* alpha-Si₃N₄, Asᵢ defect: DD-RSH-CAM (remark: further charges may be stable) zero-phonon energy for electron capture at a centre of charge +1 3.99 eV, Franck–Condon shift for electron capture at charge +1 1.56 eV, average phonon energy ⟨ħω⟩ for electron trapping at a defect of charge +1 64 meV, lower limit of the Huang-Rhys parameter for electron capture at q = +1 24.5, classical barrier for electron capture by multiphonon emission at a center of charge +1 0.94 eV, PL band maximum ħω_max for radiative capture of a CBM electron in charge state +1 2.43 eV